Computed values

Cr3Mn3Te8 [R-3m], Mg_Mn center (6-fold site), substitution level 1/6 by DFT-r2SCAN → substitution energy -0.6 eV
ScAu [Pm-3m], Hf substituting for Sc, 1 in 16 by DFT-PBEsol → substitution energy 0.8 eV
BaCa3Ir [R-3m], Sr_Ba center, substitution level 1/7 by MACE-MPA-0 (machine-learned potential) → substitution energy -0.1 eV
PdCu2Sn2 [P-6m2], Pt_Pd center, substitution level 1/6 by rev-vdW-DF2 (remark: doubtful: it includes the strain energy of another functional's geometry) → substitution energy 0.0 eV
RuCu3Zn4 [P4/mmm], Al_Zn center, substitution level 1/16 by DFT-r2SCAN → substitution energy -0.5 eV
Ta5Ru3 [P4/mmm], Sc_Ta center (site 3 of 3), substitution level 1/20 by PET-OMat-S (machine-learned potential) → substitution energy -0.5 eV
KNa2Au3As2 [R-3m], Sr_Na center, substitution level 1/8 by r2SCAN+SOC (remark: doubtful) → substitution energy -0.8 eV
CsCl-type iron monosilicide, Ta_Fe center, substitution level 1/16 by DFT-PBEsol → substitution energy 3.2 eV
Mg4Pd3 [R-3], Ag_Pd center, substitution level 1/12 by r2SCAN+rVV10+SOC (remark: doubtful: it includes the strain energy of another functional's geometry) → substitution energy 1.0 eV
tantalum diboride [P-3m1], Zn_Ta center, substitution level 1/18 by MACE-MPA-0 (machine-learned potential) → substitution energy 2.9 eV
rock-salt gallium nitride [Fm-3m], Cl_N center, substitution level 1/27 by DFT-PBEsol → substitution energy 2.3 eV
pyrochlore calcium pyrotantalate, Ge_O center (next to 4 Ca), substitution level 1/28 by DFT-PBEsol → substitution energy 9.6 eV
K2NaIrCl6 [I4/m], F_Cl center (2-fold site), substitution level 1/18 by optPBE-vdW (remark: doubtful: it includes the strain energy of another functional's geometry) → substitution energy -1.2 eV
MnCoSn4 [C2/m], Fe_Co center, substitution level 1/4 by PET-OMat-S (machine-learned potential) (remark: doubtful) → substitution energy 0.1 eV
AuAg7 [Fm-3m], Mg substituting for Ag (next to 12 Ag), 1 in 28 by DFT-HSE06 → substitution energy -0.6 eV
stannite-type Cu2HgSnSe4, Fe_Sn center, substitution level 1/4 by r2SCAN+rVV10 (remark: doubtful: it includes the strain energy of another functional's geometry) → substitution energy 0.5 eV
B2 MnPd [Pm-3m], Cd_Pd center, substitution level 1/16 by DFT-r2SCAN (remark: not the ground state) → substitution energy 1.2 eV
Ta2TiSiC4 [P3m1], Bi_Ta center (site 1 of 2), substitution level 1/8 by DFT-PBEsol → substitution energy 4.2 eV
Y2AuZn5 [P2_1/m], Al_Zn center (6-fold site), substitution level 1/20 by DFT-HSE06 → substitution energy -0.2 eV
bowieite (rhodium(III) sulfide), P_S center (site 1 of 2), substitution level 1/24 by MS0 (remark: doubtful: it includes the strain energy of another functional's geometry) → substitution energy 0.8 eV
Ta2CN [P-3m1], F_N center, substitution level 1/8 by DFT-r2SCAN → substitution energy 0.3 eV
ordered Sr0.75Ca0.25Se [Pm-3m], Ba_Sr center, substitution level 1/12 by DFT-PBEsol → substitution energy 0.3 eV
Sn2Ge2SSe7 [P1], Al_Ge center (next to 6 Se), substitution level 1/4 by MACE-MPA-0+D3(BJ) (machine-learned potential) → substitution energy -1.3 eV
In5Ga2P4As3 [Cm], S_P center (site 3 of 4), substitution level 1/12 by DFT (LDA) (remark: doubtful) → substitution energy -0.3 eV